Computed values

- Mg at the Σ = 9 (221)[1-10] symmetric tilt grain boundary in fcc Ir, solute in place of Ir, solute density per area 1.13 nm⁻²: PBEsol + Landauer transport (remark: the same calculation in r2SCAN missed its lab check on pure metals' clean boundaries; may not be converged) ΔγGB (specific resistance change from the clean GB) 0.079 fΩ m², areal resistance 0.689 fΩ m², mean electron reflectivity 57.6 %, Landauer conductance divided by cross-sectional area 0.8370 ×10¹⁵ S/m²
- gaseous WCl5(NHMe2), name: pentachloro(dimethylamine)tungsten: binary-encounter-Bethe (BEB) theory on G0W0 levels//ωB97X-D3(BJ) (remark: not checked against measurements) total ionization cross section at an incident electron energy of 70 eV 31.4 Å², total ionization cross section at an incident electron energy of 100 eV 30.1 Å², total ionization cross section at an incident electron energy of 200 eV 23.3 Å², total ionization cross section at an incident electron energy of 500 eV 13.4 Å², total ionization cross section at an incident electron energy of 1000 eV 8.08 Å²
- cubic InP (space group #216), In(P) defect, net magnetization 3 μB (q = +1), 2 μB (q = 0): HSE (remark: such values missed their lab check) Franck–Condon energy EFC in final charge state +1, from the ground-state geometry of initial charge state 0 0.25 eV, SHR in charge state +1, from the geometry of charge state 0 18, effective vibrational quantum ħΩ at charge +1 along the generalized coordinate Q between charge states +1 and 0 13 meV, Franck–Condon energy EFC in final charge state 0, from the ground-state geometry of initial charge state +1 0.28 eV, SHR in charge state 0, from the geometry of charge state +1 17, effective vibrational quantum ħΩ at charge 0 along the generalized coordinate Q between charge states +1 and 0 15 meV
- Mo2C (space group #60), N trapped at a vacancy of C, nitrogen absorbed from gaseous N2 at a site bordered by 6 Mo, counting the cost of creating the vacancy by moving one C to its elemental phase: PBEsol on rescaled r²SCAN geometries (remark: not checked against measurements) solution energy without ZPE correction -0.65 eV, solution energy including r2SCAN zero-point energy -0.63 eV
- aqueous Mo-O scission with OH⁻ as the etching species (MoO2(OH)-OMoO2OH cluster for MoO3), hydrolysis in 1 M etchant with 4 extra explicit solvent waters: LC-ωPBE-D3(BJ)/SMD//B3LYP-D4 (remark: this method missed its lab check; the change with temperature is unreliable; the metal has fewer neighbors than in many solids, so may react far more easily than its film; the metal may hold too few waters; ωB97M-V's barriers on metals are below measured ones; forms with a further bridge, which can be much lower, were left out) log10 of the per-bond transition state theory rate in s⁻¹ at 80 °C in 1 M etchant 6.6
- amorphous In-Zn-O with In:Zn = 5:1, O atom (bonded to 4 In; 3.91 Å from the defect) at interstitial H (charge -1; as a hydroxyl; nearest metals In at 2.5 Å, In at 2.5 Å, In at 2.6 Å, In at 2.9 Å and In at 2.9 Å): HSE06 on r²SCAN geometries (remark: such values missed their lab check; a learned potential made the glass; the structure isn't a minimum in HSE06; it may ionize in a larger cell; metals trap two of the electrons, and in HSE06 such forms are almost never as stable as charge +1; includes a lasting rearrangement of the glass) ¹⁷O QCC (C_Q) 2.44 MHz
- beta-Si3N4 (space group #176), Hf(Si)-V(N) complex, charge -3, on the N site with 3 Si at 1.73 to 1.74 Å, atom: Si with 3 N at 1.82 to 1.84 Å, 1.6 Å from the defect: r²SCAN ΔSCF (remark: such values missed their lab check; the frozen core may make Si's shifts 10 to 20% too large) Si 2p XPS chemical shift relative to the defect-free host -3.45 eV, Si 2p BE shift due to initial-state effects, relative to the perfect lattice -2.86 eV, core-hole screening component of the silicon 2p XPS chemical shift vs. the defect-free crystal -0.59 eV
- 4H-SiC, Mg(Si)-Sc(Si) complex, 4H polytype, charge -1, spin 1, on the hexagonal site of Si and the quasi-cubic site of Si, about C1 symmetry, nucleus: C with 3 Si at 1.82 to 1.84 Å and 1 Mg at 2.06 Å, 3.24 Å from the atom with the most spin: HSE (remark: the ground state is unsure) A(¹³C) principal value (smallest in magnitude) 2.01 MHz, intermediate-magnitude principal value of the ¹³C hyperfine tensor 2.69 MHz, A(¹³C) principal value (largest in magnitude) 22.4 MHz, core-polarization contribution to the ¹³C isotropic hyperfine coupling constant -7.85 MHz
- CCHCO/Pt(111) adsorption system: rev-vdW-DF2 (remark: this method missed its lab check) E_form (ref. CH4(g), H2O(g), H2(g)) 3.75 eV
- amorphous phase of In-Ga-Zn-O with 2:1:3 cation stoichiometry, Zn atom (bonded to 4 O; 2.61 Å from the defect) (the lower in coupling of 2 such) at an O vacancy holding two H (charge +2; as one H on metal and a hydroxyl; the missing O was bonded to 3 In and 1 Zn; nearest metals In at 2.0 Å, Zn at 2.3 Å, In at 2.4 Å, In at 2.8 Å and Zn at 2.8 Å): HSE06 on r²SCAN geometries (remark: such values missed their lab check; a learned potential made the glass) ⁶⁷Zn C_Q -10.6 MHz
- orthorhombic antipolar Hf0.5Zr0.5O2 (space group No. 61, Pbca) containing barium on 3.12% of its cation sites and charge-balancing oxygen vacancies on 1.56% of its O sites, lattice-matched to the polar phase's (001) plane under -1% biaxial strain, own minimum-energy orientation, cation disorder from a single Zr16Hf15BaO63 SQS: HSE06 on r²SCAN+rVV10 geometries (remark: not checked against measurements) computed E_gap (counting any defect levels) 5.6 eV
- fluorinated bixbyite Y2O3(111) (F: 9.3 nm⁻²), etch step *YF3 + *O + HF(g) + HF(g) → *YF3-F + *O-H + HF(g) (HF splitting its H-F bond over YF3 and O, with a second HF as the proton's relay), cell area 1.94 nm²: rev-vdW-DF2//r²SCAN+rVV10 (remark: not checked against measurements; a better way to the gas may need less; the surface has many forms, and lower ones may exist) effective barrier (largest energy rise from an earlier to a later state along the pathway, including desorption) 1.51 eV
- amorphous In-Zn-O with In:Zn = 1:2, In atom (bonded to 4 O and 1 H; to 5 O without the defect; 1.95 Å from the defect) at an O vacancy holding two H (charge +2; as one H on metal and a hydroxyl; the missing O was bonded to 2 In and 2 Zn; nearest metals Zn at 1.9 Å, In at 2.4 Å, Zn at 2.7 Å, In at 2.7 Å and Zn at 3.1 Å): r²SCAN (remark: not checked against measurements; a learned potential made the glass; without the cell's charged background, about 0.2 eV higher per unit of positive charge; with the core hole its sign may differ) initial-state In 1s binding energy relative to the average for indium in the defect-free film 0.26 eV, initial-state In 1s core-level shift (CLS) from the same atom's binding energy in the pristine structure 0.38 eV
- a-InGaZnO (In:Ga:Zn = 1:2:1) with one O atom replaced by F, Ga–O bond distances of 1.88, 1.93 and 1.98 Å at this oxygen site before the defect is introduced: DD-PBE0 (remark: a learned potential made the glass; not checked against measurements; one site in one model) Fermi level, counted upwards from the conduction band minimum, at which the ion takes two electrons and parts into a neutral O vacancy and a distant ion (charge +1) 0.42 eV
- monoclinic Ga2O3, K(Ga) defect, q = -2 defect at the Ga(oct) position: r²SCAN K–O distance (5th to 6th nearest O atoms) 2.49 angstrom, k_stretch(K–O) for the 5th–6th nearest O 2.9 eV/Å²
- SiH3CH3* → CH3* + SiH3* on tetragonal MoSi2(112) (Si-terminated) with 9.7 CO/nm² preadsorbed, supercell area of 1.24 nm²: rev-vdW-DF2 (remark: this method missed its lab check on clean surfaces' barriers; the layer has a lower arrangement that the search missed; the barrier may be too high, as the path starts above the reactants' lowest state; the surface itself rearranges; counts from the reactant's rearranged layer; the top may be too high, as its layer is in a higher form than the reactant's; may include a further rebuilding of the surface; the clean surface was searched harder than the layer; only an estimate, as no saddle converged) change in apparent activation energy relative to the clean surface, both measured from the gas phase 1.24 eV
- HfSiO4 (space group #141), Fe(Hf) defect, charge -2, spin 2, about D2d symmetry, nucleus: O with 1 Si at 1.60 Å, 1 Hf at 2.15 Å and 1 Fe at 2.16 Å, 2.16 Å from the atom with the most spin, mean of 4 alike: HSE (remark: the sign means little, as η is near 1) CQ(¹⁷O) -2.71 MHz, nuclear quadrupole coupling asymmetry η 0.94
- grain boundary diffusion of Zn along the Σ3(112)[1-10] symmetric tilt boundary of fcc Rh: r²SCAN (remark: this method missed its lab check; may depend on the cell's width) activation energy in the easiest direction minus the bulk value -1.05 eV, activation energy in the easiest direction minus the bulk value, plus the segregation energy -1.16 eV
- wurtzite AlN (space group P63mc), S on N's site next to Si on Al's site, in its lowest form at each charge: HSE (remark: not checked against measurements) relaxation volume in charge state +1 with the Fermi level at the valence band maximum 10.9 Å^3, relaxation volume for q = +1, EF at the CBM 17.9 Å^3, biaxial strain coefficient of the formation energy ((001) plane, tensile strain positive) in charge state +1, Fermi energy at the valence-band maximum -76 meV/%, strain derivative of the defect formation energy for uniaxial stress along [100] (tensile strain positive), charge state +1, EF at the VBM, minimum over defect orientations -34 meV/%, max. dE_f/dε over orientations (uniaxial stress ∥ [100], tensile ε > 0, q = +1, EF = E_VBM) -12 meV/%
- fluorinated m-HfO2(001) with 7.6 bridging F nm⁻², plus 0.9 nm⁻² O → 2 F replacements, recoil ejection of HfF from the surface, Hf at z_top − 2.23 Å (z_top = highest atom), HfF kicked as one unit along the outward normal with its shared ligands, bonded to the surface via 5 Hf-O, 1 Hf-F and 1 F-Hf, A = 1.06 nm², T = 0 K, 27.05 eV recoil, single trajectory, fragment = kicked atoms + ligands that went with them − any that came off: r²SCAN molecular dynamics spin moment integrated in the departing fragment's atomic spheres at 10.11 fs 0.00 Bohr magnetons, spin moment integrated in the departing fragment's atomic spheres at 21.42 fs 0.00 Bohr magnetons, spin moment integrated in the departing fragment's atomic spheres at 33.62 fs 0.00 Bohr magnetons, spin moment integrated in the departing fragment's atomic spheres at 45.36 fs 0.00 Bohr magnetons, spin moment integrated in the departing fragment's atomic spheres at 58.73 fs 0.00 Bohr magnetons, spin moment integrated in the departing fragment's atomic spheres at 72.89 fs 0.00 Bohr magnetons
- reaction Ti(CH3)* + H* → Ti* + CH4* on Si/Ti-terminated C54-TiSi2(131) (axes a < b < c): harmonic transition-state theory on optB88-vdW//rev-vdW-DF2 (remark: the same calculation in rev-vdW-DF2 missed its lab check on barriers; the saddle is only one stage's, and another may be higher; DFT didn't follow the whole path) base-10 logarithm of the per-site forward rate constant in s⁻¹ at 200 °C and unit coverages 3.4, base-10 logarithm of the per-site forward rate constant in s⁻¹ at 300 °C and unit coverages 5.1, base-10 logarithm of the per-site forward rate constant in s⁻¹ at 400 °C and unit coverages 6.4, log10 of the reverse rate constant in s⁻¹ at 300 °C, per site at unit coverages 6.4
- HfZrO4 (space group #2), Ca(Hf) defect, ordered alloy, under the most favorable growth conditions for the defect, Δμ_Ca = -5.74 eV and Δμ_Hf = -9.21 eV relative to the elemental phases: r²SCAN with HSE06 band edges (remark: not checked against measurements) defect formation energy of the 0 charge state for EF at the valence band edge 3.44 eV, defect formation energy of the -2 charge state for EF at the valence band edge 5.63 eV, ΔHf (EF = E_VBM + Eg/2) 0.25 eV
- O vacancy near the interface of HfO2/SiO2 on Si(001) (model 2), d = 2.4 Å into a-SiO2 from the second SiO2–HfO2 interface (#3), 2 Si nearest neighbours: HSE (remark: one site in one model; shallow levels aren't counted) equilibrium charge state for any Fermi level position in the Si gap 0.00 e
- Ag_1 on Hf(0001): RPBE (remark: the same calculation in r2SCAN+rVV10 missed its lab check on barriers; the slab's magnetism may be an artefact) hopping diffusion barrier E_hop along the lowest-barrier direction 0.105 eV
- P_In near the interface of Al2O3 on InP(001) with In termination, 8.6 Å into the InP from interface 2, the lower cation-terminated (001) face of InP against Al2O3, at a site bonded to 4 P: HISS (remark: one site in one model; one charge is only metastable; the same calculation in HSE06 missed its lab check) ε(0/-1) − E_VBM, InP 1.94 eV
- fluorine-assisted abstraction SiH4* + F* → SiH3* + HF* on Mo(321) precovered with 10.8 F per nm², supercell area of 1.11 nm²: harmonic transition-state theory on rev-vdW-DF2 (remark: this method missed its lab check on clean surfaces' barriers; the layer rearranges into a higher form than its reference, and a lower one may exist; an adsorbed state may be short-lived; it may split as it lands) base-10 logarithm of the per-site forward rate constant in s⁻¹ at 200 °C and unit coverages -1.6, base-10 logarithm of the per-site forward rate constant in s⁻¹ at 300 °C and unit coverages 1.1, base-10 logarithm of the per-site forward rate constant in s⁻¹ at 400 °C and unit coverages 3.0
- α-cristobalite SiO2(101) surface with 4.9 single silanol groups per nm², Cl atom (in Cl2H2O2V; bonded to V) of the adsorbed product of the step O-VOCl2* + H2O → O-VCl2(OH)2* (earlier: VOCl3 binds at O-H and loses Cl as HCl), coverage 0.61 × 10¹⁴ cm⁻²: r²SCAN ΔSCF on r²SCAN+rVV10 geometries (remark: not checked against measurements; the product may have lower forms) chemical shift ΔEb of the chlorine 2p3/2 binding energy relative to chlorine bonded to vanadium in VOCl3 vapour -1.04 eV, initial-state term of ΔEB(Cl 2p3/2) relative to Cl attached to V in VOCl3 gas -0.17 eV, final-state term of ΔBE(Cl 2p3/2) vs. gas-phase VOCl3 (reference Cl bonded to V) -0.87 eV
- the reaction Ru(cod)(CO)3* → Ru(cyclo[CCH2CH2CHCHCH2CH2CH])(CO)3* + H* on Ru(0001) precovered with 10.1 H per nm², 1.59 nm² cell, cod: 1,5-cyclooctadiene: optB88-vdW//rev-vdW-DF2 (remark: the same calculation in rev-vdW-DF2 missed its lab check on clean surfaces' barriers; the barrier may be far too high, as the path may not begin at the reactant's lowest pose; the search may have missed a lower arrangement of the layer; only an estimate, as no saddle converged) transition-state energy referenced to the vapour-phase reactant -2.70 eV, change in apparent activation energy relative to the clean surface, both measured from the gas phase 0.73 eV
- RuAl (space group #221), adsorbed atomic C on the (110) surface, C at the step of the unreconstructed (5 4 -1) vicinal (step line [1-11], 10.9 Å terraces, 10.3 Å of step per C), neighbours 1 edge Ru, 1 terrace Ru, 1 foot Ru and 1 foot Al: GGA-PBEsol (remark: converged only to about 0.04 eV) work function change relative to the clean surface 0.02 eV
- H-Si(110) surface with each top Si atom singly terminated, etch step (*Si)(*SiH)2Si• + HCl(g) → (*Si)(*SiH)2SiCl + H(g) (the dangling bond taking Cl from HCl), cell area 1.25 nm²: RPBE//r²SCAN+rVV10 (remark: not checked against measurements) pre-reaction adsorption energy (negative = favorable) -0.01 eV, net energy change from isolated reactants to isolated products 0.69 eV
- Al at the coincidence interface of Ru(0001) with two sheets of graphene, one solute atom per 0.82 nm², matched at 13:16 surface cells, rotated by 13.9°, graphene strained by -1% and -1%: r²SCAN+rVV10 (remark: not checked against measurements; an idealized interface, with no sites tried inside the graphene) E_seg^FS, solute from a bulk substitutional site in Ru to the Ru fracture surface (negative = binding) -1.15 eV
- single layer of NbOI2-type NbOI2, ε_biaxial = +1%, optimised from a polar initial guess: GGA-PBEsol (remark: not checked against measurements) VBM energy with the top-side vacuum level set to zero -5.224 eV, conduction band edge with respect to the vacuum level above the slab -4.482 eV